Calculated properties

Task: estimate the LDA result for ScZr₂HgN (P4/mmm, no. 123).
Answer: heat of formation -1.2 eV per atom

Task: estimate the HSEsol result for Zr₃C (Immm, no. 71) (remark: without LO-TO splitting).
Answer: highest optical phonon frequency at Γ 608 cm⁻¹